Task: estimate the rVV10 result for Hf3Te2 (I4/mmm) (under uniaxial strain of +3% in the [100] direction).
Answer: lowest optical phonon at the zone centre (negative if imaginary) 56.45 cm⁻¹

Task: estimate the GGA-PBEsol result for CuBaO4 (P-1).
Answer: lowest optical phonon at the zone centre (negative if imaginary) 79.32 cm⁻¹